Relaxed structures from a DFT study of interstitial Cu at the As core of the 90° Shockley partial in AlAs (F-43m)

They can include metastable forms and reference structures, such as a clean host or a free molecule. Learned potentials proposed many of the starting structures, and made any amorphous part.

The defect in the dipole's cell (Al288As288Cu, charge +1), relaxed in r2SCAN:
577
Lattice="19.6482 -19.728 0.0167 22.0094 19.728 -0.0284 0 0 16.0645" pbc="T T T"
Al 22.732 -16.026 0.011
As 15.68 -13.554 0.01
Al 18.008 -12.731 0.01
As 10.991 -10.26 0.022
As 17.978 -10.268 0.007
Al 20.301 -9.45 0.005
Al 27.203 -9.468 0.002
As 20.34 -6.987 0.006
As 27.22 -7.006 0.002
Al 22.656 -6.161 0.004
Al 8.612 -6.121 0.017
As 8.518 -3.666 0.017
As 22.791 -3.696 0
As 29.604 -3.724 0.038
Al 3.814 -2.863 0.009
Al 18.212 -2.868 0
As 18.586 -0.426 -0.006
Al 1.099 0.418 0.012
Al 7.929 0.399 0.038
As 35.472 2.835 0.009
As 21.199 2.876 -0.004
Al 23.525 3.718 -0.006
Al 37.801 3.713 -0.015
Al 16.69 3.753 -0.001
As 30.653 6.123 0.039
As 16.757 6.196 0.009
As 23.638 6.175 0
Al 19.053 6.999 0.002
Al 25.966 6.994 0.006
Al 32.991 6.981 0.005
As 12.161 9.41 0.001
As 19.07 9.452 0.009
As 26.001 9.456 0.001
Al 14.466 10.202 0.032
Al 21.37 10.283 -0.002
Al 28.328 10.285 0.012
As 21.324 12.743 -0.007
As 28.3 12.748 -0.006
Al 16.729 13.477 -0.001
Al 23.633 13.569 -0.012
As 23.51 16.028 -0.025
Al 18.883 16.831 -0.026
Al 29.524 -6.249 0.059
As 3.434 -0.417 0.07
Al 30.635 3.644 0.102
As 14.437 12.654 0.093
Al 31.94 -2.98 0.271
Al 13.978 0.612 0.251
As 32.489 -0.585 0.759
Al 11.653 0.601 1.359
As 34.789 -0.61 1.757
As 12.261 -3.574 1.857
As 28.859 -0.472 1.942
Al 24.371 0.433 1.937
As 10.97 2.929 1.92
As 16.975 -16.841 2.012
Al 19.292 -16.013 2.017
As 19.173 -13.557 2.015
As 26.063 -13.529 1.991
Al 14.481 -12.754 2.02
Al 21.485 -12.738 2.014
As 14.477 -10.274 2.013
As 21.45 -10.278 2.011
As 28.335 -10.284 2.001
Al 23.755 -9.453 2.013
Al 30.647 -9.539 2.018
Al 9.83 -9.393 2.034
Al 16.814 -9.445 2.017
As 30.654 -7.098 2.031
As 16.858 -6.976 2.02
As 23.786 -6.994 2.009
As 9.843 -6.902 2.022
Al 19.194 -6.159 2.015
Al 26.091 -6.194 2.014
Al 12.194 -6.057 1.952
As 5.03 -3.669 2.025
As 19.333 -3.696 2.018
As 26.186 -3.728 1.999
Al 35.156 -3.042 2.024
Al 21.669 -2.858 2.005
Al 14.704 -2.816 1.985
As 22.026 -0.409 1.987
Al 17.549 0.408 2.033
Al 39.321 0.436 1.969
As 4.224 2.868 1.998
As 17.771 2.869 2.008
As 24.697 2.88 1.993
Al 34.202 3.596 2.022
Al 6.488 3.749 1.962
Al 20.072 3.705 2.009
Al 27.059 3.689 2.004
Al 13.236 3.786 1.971
As 34.15 6.089 2.003
As 13.299 6.224 2.009
As 20.181 6.164 2.011
As 27.143 6.155 2.009
Al 8.712 6.999 1.959
Al 15.607 6.979 2.017
Al 22.488 7.001 2.009
As 15.615 9.425 2.037
As 22.524 9.463 2.008
As 29.517 9.453 2.021
Al 17.911 10.249 2.017
Al 24.841 10.293 2.008
As 17.869 12.705 2.019
As 24.811 12.756 2
Al 20.16 13.547 2.002
Al 27.133 13.596 2.004
As 20.032 16.006 1.985
Al 22.323 16.85 1.981
As 21.985 19.304 1.984
Al 32.941 -6.31 2.138
Al 28.468 -2.915 2.064
Al 7.357 -2.791 2.059
As 15.275 -0.422 2.063
Al 4.642 0.422 2.053
Al 29.487 6.97 2.051
As 7.021 -0.343 2.178
As 31.766 2.793 2.158
As 32.898 -3.873 2.284
Al 31.084 0.428 2.493
As 11.797 -0.389 3.675
Al 11.204 -2.76 3.927
As 38.115 -0.422 3.919
Al 27.702 0.422 3.901
Al 35.745 0.428 3.895
Al 9.865 3.775 3.95
As 20.44 -16.852 4.023
Al 22.744 -16.026 4.026
As 15.678 -13.561 4.022
As 22.628 -13.569 4.021
Al 18.007 -12.737 4.022
Al 24.926 -12.749 4.015
As 10.993 -10.27 4.035
As 17.98 -10.275 4.02
As 24.882 -10.295 4.016
Al 20.302 -9.455 4.019
Al 27.184 -9.505 4.013
Al 13.318 -9.395 4.014
As 27.184 -7.061 4.018
As 20.344 -6.994 4.017
As 13.339 -6.907 3.993
Al 29.495 -6.349 4.033
Al 22.657 -6.164 4.016
Al 15.699 -6.12 4.026
Al 8.686 -6.004 4.034
As 29.501 -3.926 4.01
As 36.286 -3.774 4.05
As 15.805 -3.654 4.035
As 22.787 -3.703 4.01
As 8.715 -3.489 4.038
Al 3.792 -2.872 4.023
Al 18.187 -2.851 4.023
Al 25.099 -2.876 4.01
As 3.441 -0.421 4.016
As 25.405 -0.421 3.976
Al 1.123 0.423 3.997
Al 14.094 0.388 4.038
Al 20.922 0.423 4.028
As 28.217 2.842 4.032
As 14.327 2.861 3.965
As 21.213 2.876 4.013
As 35.453 2.867 4.01
As 7.563 3.011 3.997
Al 16.624 3.683 4.007
Al 23.538 3.714 4.005
Al 37.798 3.707 3.987
As 16.725 6.143 4.022
As 9.857 6.224 3.961
As 23.652 6.177 4.012
Al 12.154 7.005 4.01
Al 19.026 6.969 4.017
Al 25.979 7.007 4.014
Al 32.993 6.97 4.019
As 12.151 9.446 4.02
As 19.055 9.428 4.02
As 26.025 9.477 4.012
Al 21.357 10.268 4.015
Al 28.355 10.326 4.021
As 21.316 12.729 4.01
As 28.361 12.811 4.007
Al 16.726 13.496 4.036
Al 23.623 13.56 4.005
As 23.494 16.017 3.991
Al 18.884 16.853 3.986
As 18.583 -0.41 4.08
As 30.649 6.118 4.083
Al 14.465 10.199 4.051
As 14.452 12.638 4.099
Al 30.623 3.64 4.153
Al 31.706 -3.036 4.282
Al 8.045 0.611 4.27
As 31.19 -0.62 4.812
Al 10.367 0.599 5.381
As 28.877 -0.617 5.782
As 34.805 -0.479 5.928
Al 39.303 0.425 5.937
As 10.98 2.933 5.936
As 16.957 -16.85 6.024
Al 19.28 -16.024 6.03
As 19.164 -13.564 6.032
As 26.061 -13.528 6.037
Al 14.516 -12.715 6.031
Al 21.479 -12.746 6.03
As 21.442 -10.286 6.029
As 28.338 -10.283 6.019
As 14.493 -10.247 6.018
Al 23.747 -9.463 6.022
Al 30.645 -9.514 6.045
Al 9.831 -9.397 6.042
Al 16.828 -9.436 6.026
As 16.871 -6.975 6.021
As 23.773 -7.007 6.025
As 9.843 -6.906 6.038
Al 19.204 -6.159 6.024
Al 26.079 -6.219 6.026
Al 12.191 -6.058 6.021
As 26.158 -3.765 6.023
As 5.006 -3.7 6.022
As 19.343 -3.701 6.02
As 12.251 -3.571 6.022
Al 28.462 -3.036 6.001
Al 21.677 -2.863 6.021
Al 35.129 -2.942 6.037
Al 7.322 -2.808 6.028
As 22.043 -0.417 6.027
Al 24.356 0.444 6.004
As 4.214 2.873 6.024
As 17.748 2.864 6.02
As 24.683 2.89 6.02
Al 6.488 3.749 6.03
Al 13.268 3.719 5.981
Al 20.061 3.693 6.016
Al 27.032 3.711 6.017
As 13.292 6.174 6.002
As 20.175 6.156 6.023
As 27.135 6.172 6.028
As 34.198 6.169 6.026
Al 8.714 6.996 5.98
Al 15.594 6.964 6.031
Al 22.485 6.99 6.019
As 22.519 9.452 6.021
As 29.512 9.469 6.036
Al 17.91 10.233 6.029
Al 24.837 10.28 6.019
As 17.879 12.686 6.03
As 24.8 12.741 6.011
Al 20.162 13.552 6.016
Al 27.121 13.574 6.009
As 20.038 16.016 5.997
Al 22.329 16.858 5.998
As 22.003 19.316 5.973
As 30.643 -7.071 6.057
Al 32.943 -6.303 6.115
Al 14.665 -2.794 6.062
As 6.748 -0.41 6.102
Al 4.474 0.412 6.062
Al 17.38 0.417 6.073
Al 34.278 3.708 6.053
Al 29.475 6.993 6.066
As 15.611 9.414 6.055
As 32.912 -3.862 6.203
As 14.996 -0.348 6.186
As 31.945 2.842 6.175
Al 32.599 0.468 6.491
As 10.222 -0.406 7.68
Al 10.838 -2.785 7.935
Al 27.938 0.434 7.911
Al 35.966 0.405 7.885
As 20.431 -16.854 8.04
Al 22.732 -16.026 8.043
As 15.68 -13.553 8.042
As 22.63 -13.563 8.039
Al 18.008 -12.731 8.042
Al 24.92 -12.707 8.03
As 17.978 -10.268 8.039
As 24.894 -10.255 8.032
Al 27.204 -9.466 8.023
Al 13.327 -9.422 8.031
Al 20.301 -9.45 8.037
As 13.369 -6.95 8.008
As 20.341 -6.987 8.038
As 27.227 -7.007 8.034
Al 22.658 -6.161 8.034
Al 8.612 -6.121 8.049
Al 15.719 -6.145 8.031
As 29.613 -3.754 8.042
As 36.279 -3.799 8.022
As 8.517 -3.667 8.049
As 15.854 -3.69 8.027
As 22.794 -3.697 8.033
Al 3.815 -2.863 8.041
Al 18.212 -2.868 8.032
Al 25.11 -2.861 8.02
As 18.587 -0.426 8.026
As 25.563 -0.416 7.954
As 38.263 -0.433 7.974
Al 1.1 0.418 8.045
Al 20.902 0.425 8.014
As 35.474 2.836 8.042
As 7.627 2.875 8.01
As 21.2 2.876 8.028
As 28.245 2.868 8.005
As 14.406 3.011 8.015
Al 23.525 3.717 8.026
Al 37.802 3.714 8.017
Al 9.883 3.759 7.95
Al 16.689 3.753 8.031
As 9.854 6.205 7.982
As 16.757 6.197 8.04
As 23.638 6.174 8.032
Al 12.16 6.971 8.01
Al 19.053 7 8.034
Al 25.966 6.993 8.037
Al 32.991 6.982 8.036
As 12.156 9.415 8.02
As 19.069 9.452 8.039
As 26.001 9.455 8.033
Al 21.369 10.283 8.029
Al 28.328 10.285 8.044
As 21.324 12.743 8.025
As 28.3 12.748 8.026
Al 16.724 13.48 8.03
Al 23.633 13.569 8.021
As 23.511 16.028 8.008
Al 18.887 16.831 8.008
As 10.991 -10.26 8.055
Al 29.532 -6.225 8.052
As 3.434 -0.417 8.102
Al 7.93 0.4 8.069
Al 30.637 3.645 8.131
As 30.654 6.124 8.072
Al 14.458 10.208 8.062
As 14.433 12.658 8.108
Al 31.926 -3.011 8.263
Al 13.979 0.612 8.282
As 32.481 -0.607 8.778
Al 11.652 0.602 9.391
As 34.78 -0.614 9.782
As 12.261 -3.574 9.889
As 16.975 -16.841 10.045
Al 19.292 -16.013 10.049
As 19.173 -13.556 10.047
As 26.063 -13.529 10.022
Al 21.485 -12.738 10.045
As 14.477 -10.274 10.046
As 21.45 -10.278 10.043
As 28.334 -10.284 10.027
Al 23.755 -9.452 10.041
Al 30.646 -9.54 10.034
Al 16.814 -9.444 10.049
As 30.651 -7.099 10.042
As 23.788 -6.993 10.042
Al 19.194 -6.159 10.046
Al 26.094 -6.192 10.034
Al 12.194 -6.057 9.984
As 26.191 -3.725 10.036
Al 35.156 -3.042 10.042
Al 21.669 -2.858 10.036
Al 28.471 -2.892 9.985
Al 14.704 -2.816 10.017
As 28.856 -0.453 9.977
As 22.026 -0.408 10.019
Al 24.371 0.434 9.967
Al 39.321 0.436 10
As 4.224 2.868 10.03
As 10.97 2.929 9.952
As 17.771 2.869 10.039
As 24.697 2.881 10.025
Al 6.489 3.749 9.994
Al 20.072 3.705 10.041
Al 27.059 3.69 10.034
Al 13.236 3.786 10.002
As 34.151 6.09 10.035
As 13.299 6.224 10.034
As 20.181 6.164 10.042
As 27.143 6.156 10.042
Al 8.712 6.999 9.988
Al 15.607 6.98 10.048
Al 22.489 7.001 10.041
As 22.524 9.462 10.04
Al 17.912 10.247 10.048
Al 24.841 10.292 10.04
As 17.869 12.703 10.048
As 24.811 12.756 10.032
Al 20.161 13.546 10.034
Al 27.133 13.596 10.036
As 20.037 16.006 10.017
Al 22.326 16.85 10.014
As 21.985 19.304 10.016
Al 14.482 -12.754 10.052
Al 9.83 -9.392 10.067
As 16.858 -6.976 10.053
As 9.843 -6.902 10.055
As 5.03 -3.668 10.058
As 19.333 -3.696 10.051
Al 7.357 -2.791 10.091
As 15.275 -0.422 10.096
Al 4.643 0.422 10.086
Al 17.548 0.408 10.065
Al 34.203 3.597 10.052
Al 29.487 6.971 10.082
As 15.615 9.427 10.065
As 29.516 9.454 10.053
Al 32.939 -6.317 10.153
As 7.022 -0.343 10.21
As 31.768 2.793 10.188
As 32.897 -3.879 10.295
Al 31.091 0.428 10.506
As 11.796 -0.389 11.707
As 38.112 -0.422 11.949
Al 27.696 0.431 11.931
Al 35.74 0.426 11.917
Al 24.925 -12.75 12.045
As 24.88 -10.295 12.048
Al 27.181 -9.509 12.033
Al 13.318 -9.396 12.046
As 20.344 -6.994 12.049
As 13.339 -6.907 12.025
Al 29.482 -6.374 12.029
Al 22.656 -6.163 12.046
As 29.465 -3.912 11.998
As 22.786 -3.702 12.042
Al 25.096 -2.871 12.037
Al 11.203 -2.76 11.959
As 3.441 -0.421 12.048
As 25.403 -0.419 12.01
Al 1.123 0.423 12.029
As 14.327 2.861 11.996
As 21.213 2.876 12.045
As 35.452 2.865 12.042
As 7.563 3.011 12.028
Al 16.624 3.682 12.039
Al 23.538 3.714 12.036
Al 37.798 3.707 12.019
Al 9.865 3.775 11.981
As 9.857 6.224 11.991
As 23.652 6.177 12.044
Al 12.157 6.994 12.037
Al 19.027 6.968 12.049
Al 25.979 7.007 12.047
As 12.158 9.44 12.036
As 26.025 9.477 12.045
Al 21.358 10.268 12.048
As 21.316 12.728 12.042
As 28.361 12.811 12.039
Al 23.623 13.559 12.037
As 23.495 16.017 12.025
Al 18.887 16.854 12.016
As 20.44 -16.852 12.055
Al 22.743 -16.026 12.058
As 15.678 -13.562 12.054
As 22.627 -13.569 12.053
Al 18.007 -12.737 12.054
As 10.993 -10.27 12.067
As 17.98 -10.276 12.052
Al 20.302 -9.455 12.05
As 27.173 -7.063 12.052
Al 15.699 -6.12 12.058
Al 8.686 -6.003 12.066
As 36.287 -3.78 12.069
As 15.805 -3.654 12.068
As 8.715 -3.488 12.07
Al 3.793 -2.872 12.056
Al 18.186 -2.851 12.055
As 18.583 -0.41 12.112
Al 14.093 0.388 12.07
Al 20.921 0.424 12.06
As 28.215 2.848 12.065
As 16.725 6.143 12.053
As 30.649 6.117 12.115
Al 32.993 6.97 12.05
As 19.056 9.427 12.051
Al 14.474 10.195 12.083
Al 28.355 10.326 12.053
As 14.452 12.637 12.12
Al 16.732 13.49 12.066
Al 30.622 3.639 12.182
Al 31.717 -3.005 12.266
Al 8.045 0.61 12.302
As 31.192 -0.614 12.84
Al 10.367 0.599 13.414
As 28.881 -0.603 13.812
Cu 30.595 -4.715 14.036
Al 28.428 -3.003 14.025
As 34.803 -0.475 13.959
Al 24.353 0.447 14.037
Al 39.302 0.425 13.967
As 10.98 2.934 13.968
Al 13.268 3.717 14.013
Al 20.061 3.693 14.048
As 13.293 6.173 14.035
Al 8.71 6.984 14.012
As 24.801 12.74 14.044
Al 20.164 13.552 14.048
Al 27.122 13.574 14.042
As 20.035 16.015 14.029
Al 22.328 16.858 14.03
As 22.001 19.316 14.004
As 16.956 -16.851 14.056
Al 19.28 -16.024 14.062
As 19.164 -13.565 14.064
As 26.057 -13.531 14.069
Al 14.515 -12.716 14.063
Al 21.479 -12.747 14.063
As 21.442 -10.286 14.061
As 28.32 -10.289 14.051
As 14.493 -10.248 14.051
Al 30.644 -9.619 14.072
Al 23.747 -9.464 14.054
Al 9.831 -9.396 14.074
Al 16.828 -9.437 14.059
As 30.644 -7.139 14.093
As 16.87 -6.976 14.053
As 23.769 -7.007 14.058
As 9.842 -6.906 14.07
Al 19.203 -6.159 14.057
Al 26.072 -6.22 14.059
Al 12.191 -6.057 14.054
As 26.146 -3.767 14.056
As 5.006 -3.7 14.055
As 19.341 -3.701 14.052
As 12.251 -3.571 14.054
Al 21.675 -2.863 14.053
Al 35.17 -2.923 14.054
Al 7.322 -2.808 14.061
Al 14.665 -2.794 14.095
As 6.748 -0.41 14.134
As 22.042 -0.417 14.06
Al 4.474 0.411 14.094
Al 17.379 0.417 14.105
As 4.214 2.873 14.056
As 17.748 2.864 14.052
As 24.682 2.892 14.052
Al 6.487 3.746 14.062
Al 27.031 3.713 14.052
Al 34.277 3.707 14.084
As 20.175 6.156 14.055
As 27.134 6.173 14.061
As 34.197 6.168 14.058
Al 15.596 6.961 14.064
Al 22.486 6.99 14.051
Al 29.476 6.993 14.098
As 15.614 9.412 14.087
As 22.52 9.452 14.053
As 29.512 9.469 14.068
Al 17.914 10.231 14.062
Al 24.837 10.279 14.052
As 17.88 12.684 14.062
Al 32.976 -6.337 14.154
As 14.995 -0.348 14.218
As 31.942 2.841 14.206
As 32.925 -3.852 14.252
Al 32.597 0.47 14.529
As 10.221 -0.406 15.713
Al 35.968 0.405 15.922
As 13.369 -6.95 16.04
Al 10.838 -2.785 15.968
As 25.561 -0.415 15.985
As 38.264 -0.434 16.006
Al 20.901 0.426 16.047
Al 27.935 0.432 15.955
As 7.626 2.875 16.043
As 28.245 2.866 16.039
As 14.406 3.012 16.048
Al 9.883 3.757 15.984
As 9.853 6.205 16.016
Al 12.162 6.961 16.047
As 20.431 -16.854 16.072
As 22.63 -13.563 16.071
Al 24.92 -12.707 16.065
As 24.894 -10.254 16.065
Al 13.327 -9.422 16.064
Al 15.719 -6.145 16.064
As 36.266 -3.8 16.055
As 15.854 -3.69 16.059
Al 25.105 -2.857 16.057
